{"compound": "3C-silicon carbide", "space_group": "F-43m", "system": "C vacancy (V_C), spin state with total moment 0 μB for defect charge +2 and 1 μB for defect charge +1", "method": "HSE06 hybrid DFT", "remark": "such barriers missed their lab check, and real ones can be far lower", "hole capture barrier Eb (classical, CCD, initial charge state q = +1) [eV]": 0.53}
{"compound": "individual Hf atom on an uncovered NiAl(110) substrate", "method": "rev-vdW-DF2", "remark": "the same calculation in r2SCAN+rVV10 missed its lab check on barriers", "hopping barrier along the easiest diffusion direction [eV]": 0.652, "Ea for hopping along the second-fastest diffusion direction [eV]": 0.841}
{"compound": "a shorted capacitor of polar (Pca21) HfO2 (001) between N-ended TiN(111) electrodes", "system": "8 cation planes thick, rock-salt TiN strained to fit the film, abrupt single-domain model, polarization counted from cubic fluorite", "method": "r2SCAN+rVV10", "remark": "the same calculation in HSE06 missed its lab check; an electrode reconstructed", "Schottky barrier for electrons ΦBn (P away from the contact) [eV]": 2.91, "electron injection barrier at the electrode to which the polarization points [eV]": 4.81, "hole Schottky barrier height with polarization pointing away from the interface [eV]": 2.16, "Schottky barrier for holes ΦBp (P toward the contact) [eV]": 0.27}
{"compound": "monoclinic hafnium oxide", "space_group": "P21/c", "system": "vacancy-Ba pair (V_O–Ba_Hf), charge 0, on the O site with 3 Hf at 2.04 to 2.14 Å, atom: O with 2 Hf at 1.95 to 2.05 Å and 1 Ba at 2.38 Å, 2.4 Å from the defect", "method": "PBEsol ΔSCF on r2SCAN geometries", "remark": "such values missed their lab check", "O 1s binding energy shift with respect to the corresponding site in the pristine bulk [eV]": -0.71, "O 1s core-level shift with respect to the site-averaged pristine bulk value [eV]": -0.94}
{"compound": "monoclinic zirconia", "space_group": "P21/c", "system": "substitutional Sn impurity at the Zr site (Sn_Zr), spin state with total moment 1 μB for defect charge -1 and 0 μB for defect charge -2", "method": "r2SCAN meta-GGA", "remark": "one charge is never the lowest (negative U); such values missed their lab check", "relaxation energy in charge state -1, from the equilibrium geometry of charge state -2 [eV]": 1.05, "dimensionless Huang–Rhys coupling constant S for the defect relaxing in charge state -1 from its charge -2 geometry": 24, "effective phonon energy at charge -1, -1/-2 configuration coordinate [meV]": 38, "relaxation energy in charge state -2, from the equilibrium geometry of charge state -1 [eV]": 0.86, "dimensionless Huang–Rhys coupling constant S for the defect relaxing in charge state -2 from its charge -1 geometry": 18, "effective phonon energy at charge -2, -1/-2 configuration coordinate [meV]": 38}
{"compound": "amorphous InGaZnO_x (In/Ga/Zn molar ratio 1/4/1)", "system": "Ga atom (bonded to 4 O at 1.84 to 1.89 Å) (the higher in coupling of 2 such), quenched structure 3, no defects", "method": "HSE06 on r2SCAN geometries", "remark": "such values missed their lab check; a learned potential made the glass", "quadrupole interaction constant C_Q of the ⁷¹Ga nucleus [MHz]": 13.7}
{"compound": "α-cristobalite SiO2(101) with a single-silanol density of 4.9 nm⁻²", "system": "band of the bend of OH bonded to Hf and Si (one mode per cell) at the reacting site after the step O-HfCl3* + tBuOH → O-HfCl2(OtBu)* + HCl (earlier: HfCl4 binds at O-H and loses Cl as HCl), cell area 1.6 nm²", "method": "DFT (PBEsol)", "remark": "such values missed their lab check in r2SCAN+rVV10; the product may have lower forms", "harmonic frequency [cm-1]": 1044}
{"compound": "a single Na adatom on Mo(110)", "method": "DFT (PBEsol)", "remark": "the same calculation in r2SCAN+rVV10 missed its lab check on barriers", "hopping barrier along the easiest diffusion direction [eV]": 0.041}
{"compound": "Ag(111) surface carrying 3.5 adsorbed hydrogen atoms per nm², with no termination before adsorption", "system": "reaction 1/2 H2(g) → H(surface), 0.86 nm² surface cell", "method": "rev-vdW-DF2//r2SCAN+rVV10", "remark": "r2SCAN+rVV10 missed its lab check", "cumulative average reaction energy up to this coverage, starting from zero [eV]": 0.18, "average ΔE of reaction over the coverage range from 1.2 per nm² to the present coverage [eV]": 0.16}
{"compound": "zinc-blende InP", "space_group": "F-43m", "system": "Se on P's site next to a vacancy of In, in its lowest form at each charge", "method": "HSE06 hybrid DFT", "relaxation volume ΔV_rel of the -2 charge state, Fermi energy at the valence band edge [Å^3]": -14.6, "relaxation volume in charge state -2 with the Fermi level at the conduction band minimum [Å^3]": -43.0, "linear strain dependence of the formation energy under in-plane biaxial tension on (001), defect charge -2, Fermi level pinned at the valence band edge [meV/%]": 59, "strain coefficient of the formation energy for uniaxial stress along [110], tension positive, charge state q = -2, EF = VBM [meV/%]": 29}
{"compound": "(100) face of Si0.5Ge0.5 with a dimer reconstruction of 2×1 periodicity and one chemisorbed hydrogen per dimer atom", "system": "recoil ejection of SiH from the surface, kick 50° from the outward normal at a random open azimuth to the group SiH as a whole, which has 3 Si-Ge bonds to the surface and whose Si lies 1.47 Å below the highest atom, 1.22 nm² cell at 0 K, one trajectory after a recoil of 8.626 eV, the departing fragment being the kicked atoms with any ligands that hung on them, less any that have broken away", "method": "r2SCAN molecular dynamics", "rise of the departing fragment at a time of 144.02 fs [Å]": 3.51}
{"compound": "amorphous In-Zn oxide (In:Zn = 1:2)", "system": "Zn atom (bonded to 4 O at 1.91 to 1.97 Å), defect-free, quenched sample 4", "method": "HSE06 on r2SCAN geometries", "remark": "such values missed their lab check; a learned potential made the glass", "⁶⁷Zn NQCC (C_Q) [MHz]": 20.6}
{"compound": "gas-phase reaction of Rh(CH2CHCH2)(CO)2 with H2S giving the oxidative-addition product RhH(CH2CHCH2)(SH)(CO)2", "method": "transition-state theory with Eckart tunneling on ωB97M-V//ωB97X-D3(BJ)", "remark": "this method missed its lab check on rates; may be far slower at low pressure", "common logarithm of the limiting high-pressure reaction probability per collision at 100 °C": -13.5, "common logarithm of the limiting high-pressure reaction probability per collision at 200 °C": -11.6, "common logarithm of the limiting high-pressure reaction probability per collision at 300 °C": -10.3, "common logarithm of the limiting high-pressure reaction probability per collision at 400 °C": -9.4}
{"compound": "water attack on cluster-modeled GaN (GaF2(H2O)-NHGa(OH)2(H2O)) with Ga-N bond rupture in aqueous solution", "system": "hydrolysis in pure H₂O, 3 explicit waters in addition to the reactants", "method": "PBE0-D3(BJ)/SMD//B3LYP-D4", "remark": "this method missed its lab check; the change with temperature is unreliable; the metal has fewer neighbors than in many solids, so may react far more easily than its film; the metal may hold too few waters; ωB97M-V's barriers on metals are below measured ones; forms with a further bridge, which can be much lower, were left out", "log10 of the reaction rate per bond in 1/s from the Eyring equation for pure water at 80 °C": 4.7, "log10 of the reaction rate per bond in 1/s from the Eyring equation for pure water at 160 °C": 4.5}
{"compound": "amorphous InGaZnO_x (In/Ga/Zn molar ratio 2/3/1)", "system": "O atom (bonded to 2 Ga and 1 Zn; 3.87 Å from the defect) at an O vacancy with one H 4.2 Å away (charge -1; as H on metal; the missing O was bonded to 2 In and 2 Ga; the metals nearest to the vacant site are In at 1.6 Å, Zn at 1.8 Å, Ga at 1.9 Å, Ga at 3.1 Å and Ga at 3.6 Å)", "method": "HSE06 on r2SCAN geometries", "remark": "such values missed their lab check; a learned potential made the glass; it may ionize in a larger cell; metals trap two of the electrons, and in HSE06 such forms are almost never as stable as charge +1", "C_Q(¹⁷O) [MHz]": 6.39}
{"compound": "diffusion of O along the Σ9 (114)[1-10] symmetric tilt grain boundary of fcc Cu", "method": "r2SCAN meta-GGA", "remark": "this method missed its lab check", "energy of substitutional O above the most favourable O configuration there [eV]": 0.58, "energy of the O interstitial relative to the lowest-energy O configuration there [eV]": 0.00}
{"compound": "amorphous In-Ga-Zn oxide (In:Ga:Zn = 2:1:3)", "system": "O atom (of those within 4 Å) whose 1s level changes most at an O vacancy (charge 0)", "method": "r2SCAN with half a core hole", "remark": "such values missed their lab check; a learned potential made the glass; some sites may ionize in a larger cell; some sites include a lasting rearrangement of the glass", "mean O K-edge absorption onset over 27 sites (cross-section threshold 0.25 Mb, 1 eV broadening, calibrated to the measured ZnO peak) [eV]": 531.36, "O K-edge XANES onset energy (minimum across 27 sites, 0.25 Mb cross-section criterion, 1 eV broadening, energy scale aligned with the measured ZnO peak) [eV]": 530.27, "O K-edge onset (σ = 0.25 Mb, 1 eV broadening, calibrated to expt. ZnO peak, max. of 27 sites) [eV]": 532.02, "variability (1 SD) of the O K-edge absorption threshold across 27 sites [eV]": 0.45, "site-averaged oxygen K-edge X-ray absorption onset for the 3 atoms bound to 2 indium and 1 gallium (taken at 0.25 Mb after 1 eV broadening and calibration to the experimental peak of ZnO) [eV]": 531.66, "site-averaged oxygen K-edge X-ray absorption onset for the 4 atoms bound to 2 indium and 2 zinc (taken at 0.25 Mb after 1 eV broadening and calibration to the experimental peak of ZnO) [eV]": 530.95}
{"compound": "PtAl2 (platinum dialuminide)", "space_group": "Fm-3m", "system": "I bound to the Pt vacancy", "method": "RPBE on rescaled r2SCAN geometries", "remark": "not checked against measurements; the lowest interstitial has a host atom off its site, which may take a high barrier to reach; in the undisturbed crystal it would dissolve less, bind to vacancies much more strongly and perhaps move faster", "log₁₀ cv for 50% I trapping at 100 °C (cv in vacancies per host atom)": -33.4, "log₁₀ cv for 50% I trapping at 400 °C (cv in vacancies per host atom)": -18.4, "log₁₀ cv for 50% I trapping at 800 °C (cv in vacancies per host atom)": -11.4}
{"compound": "HfB2", "space_group": "P6/mmm", "system": "Cr on Hf's site", "method": "RPBE on r2SCAN geometries", "remark": "not checked against measurements; may not be converged with the cell's size", "dissolution energy of Cr with elemental bulk Cr and Hf as reference states [eV]": 3.04}
{"compound": "transition state of the gas-phase abstraction Ir(EtCp)(CO)2 + Cl → Ir(cyclo[C(CH2CH2)CHCHCHCH])(CO)2 + HCl", "system": "on the doublet surface", "method": "ωB97X-D3(BJ)", "imaginary frequency magnitude [cm-1]": 890, "Hirshfeld charge of the first reactant fragment [e]": 0.19, "net spin population on the first reactant fragment": 0.66}
{"compound": "antipolar orthorhombic Pbca ZrO2 with a strontium cation fraction of 6.25% and a compensating oxygen-vacancy concentration of 3.12% of O sites", "system": "on a (001) polar-phase template at 0% epitaxial strain, in its own energetically favored orientation, one Zr30Sr2O62 quasirandom configuration", "method": "r2SCAN+rVV10", "cell volume normalised by the number of cation sites [Å^3]": 34.51, "average biaxial film stress σf (compressive negative) [GPa]": 2.0}
{"compound": "Ti2CN", "space_group": "I41/amd", "system": "Nb hopping between interstitial positions, atomically ordered alloy", "method": "r2SCAN meta-GGA", "net Bader charge of the Nb atom in the transition state [e]": 1.37, "Nb magnetic moment at the saddle point [μB]": 0, "V_rel (saddle point) [Å^3]": 28.6, "d_min(Nb-N) at the TS [Å]": 1.93, "d_min(Nb-Ti) at the TS [Å]": 2.25, "d_min(Nb-C) at the TS [Å]": 2.47}
{"compound": "Ru", "space_group": "P63/mmc", "system": "Rh migration by the vacancy mechanism, on Ru's site, paired with a vacancy of Ru", "method": "r2SCAN meta-GGA", "net atomic charge of Rh from Bader analysis, lowest-energy state [e]": -0.23, "Rh magnetic moment in the lowest-energy configuration [μB]": 0, "ΔV_rel (ground state) [Å^3]": -4.0, "shortest Rh-Ru distance in the lowest-energy state [Å]": 2.64}
{"compound": "wurtzite AlN", "space_group": "P63mc", "system": "Li on Al's site next to Mg on Al's site, charge 0, spin 3/2, about Cs symmetry, nucleus: N with 3 Al at 1.89 to 1.92 Å and 1 Li at 2.12 Å, 3.46 Å from the atom with the most spin, mean of 2 alike", "method": "HSE06 hybrid DFT", "smallest-magnitude principal value of the ¹⁴N hyperfine tensor [MHz]": -5.20, "¹⁴N A-tensor eigenvalue of intermediate magnitude [MHz]": -5.30, "principal ¹⁴N hyperfine coupling constant of largest magnitude [MHz]": 29.4, "core polarisation term of the ¹⁴N isotropic HFCC [MHz]": -11.4}
{"compound": "HI(ads) on θ-CuAl2(001) (Al-term., 19.2 H/nm² preadsorbed)", "system": "surface cell area 1.46 nm²", "method": "rev-vdW-DF2", "remark": "this method missed its lab check on clean surfaces; the surface itself rearranges", "E_ads (negative if bound) [eV]": -0.21}
{"compound": "MgZnSe2", "space_group": "P-4m2", "system": "substitutional Bi impurity at the Zn site (Bi_Zn), atomically ordered alloy", "method": "DD-RSH-CAM", "remark": "a further charge may be stable", "maximum stable charge state [e]": 1, "lowest stable net charge [e]": -1}
{"compound": "a 2-atom Co cluster on bare C54-TiSi2(001)", "system": "lowest form found, including any reaction with the surface", "method": "r2SCAN+rVV10", "remark": "this method missed its lab check; may include a change of the surface itself; it reacts with the surface, and a lower structure may well be missing; the thin slab distorts; the surface is metastable, as it has a lower form", "binding energy per atom relative to isolated adatoms (positive = bound) [eV]": 0.01, "Eb/n relative to isolated gas-phase atoms (positive = bound) [eV]": 5.32}
{"compound": "N(CH3)3(ads) → CH3N(CH2)CH3(ads) + H(ads) on Al/Cu-terminated η2-CuAl(001) in the b < c < a axis setting", "method": "RPBE//rev-vdW-DF2", "reaction barrier measured from the adsorbed reactant [eV]": 1.66, "TS energy vs. gas-phase reactant [eV]": 1.24}
{"compound": "reaction Mo((CH3)3CN)2(N(CH3)2)* → Mo((CH3)3CN)2* + N(CH3)2* on Mo/Si-terminated tetragonal MoSi2(110)", "method": "RPBE//rev-vdW-DF2", "reaction barrier measured from the adsorbed reactant [eV]": 0.58}
{"compound": "zircon-type ZrSiO4", "system": "Si vacancy (V_Si), charge 0, spin 1, about C1 symmetry, nucleus: Zr with 8 O at 2.03 to 2.46 Å, 3.39 Å from the atom with the most spin", "method": "DD-PBE0 on HSE06 geometries", "remark": "a lower, rearranged state exists; the state is in doubt; the isotropic part is numerically unsure by about 3 MHz; the isotropic part lacks core polarization", "a_iso(⁹¹Zr) [MHz]": -2.69}
{"compound": "hydroxylated MgO(111) surface with 13.1 bridging OH groups per nm²", "system": "C atom (bonded to 3 H and C; one of 2 alike) of intact adsorbed ZnEt2, areal coverage of 1.09 per square nanometer", "method": "r2SCAN ΔSCF on r2SCAN+rVV10 geometries", "remark": "not checked against measurements", "C 1s BE shift relative to C bonded to 3 H and C in isolated gas-phase DEZ [eV]": -2.46, "initial-state part of the C 1s shift (relative to C bonded to 3 H and C in gaseous ZnEt2) [eV]": -1.66, "screening contribution to the C 1s CLS vs. C bonded to 3 H and C in gas-phase diethylzinc [eV]": -0.80}
{"compound": "amorphous ternary oxide containing gallium and zinc in a mole ratio of 2 to 1", "system": "O atom (bonded to 1 Ga and 3 Zn; 2.80 Å from the defect) at interstitial H (charge -1; as H on metal; nearest metals Ga at 1.5 Å, Ga at 2.6 Å, Ga at 2.8 Å, Ga at 3.1 Å and Zn at 3.1 Å)", "method": "r2SCAN meta-GGA", "remark": "not checked against measurements; a learned potential made the glass; usually not the lowest form at this charge; includes a lasting rearrangement of the glass; without the cell's charged background, about 0.2 eV higher per unit of positive charge; with the core hole its sign may differ", "initial-state ΔBE(O 1s) vs. the O mean in the defect-free film [eV]": 0.24, "initial-state contribution to the O 1s binding energy shift, referenced to the same atom with no defect present [eV]": -0.17}